According to LDA, orthorhombic Ba2LaCu3O7 has a theoretical band gap of 0.00 eV.